Computed values

At the r²SCAN molecular dynamics level, the recoil ejection of N from the surface of initially bare Cu(110), then modified (added N: 8.4 per nm²) (kick along the outward normal to the N atom, which has 4 N-Cu bonds to the surface and is outermost, 0.72 nm² cell at 0 K, one trajectory after a recoil of 6.308 eV) shows a m(N) within the atomic spheres at t = 81.39 fs of 1.91 Bohr magnetons.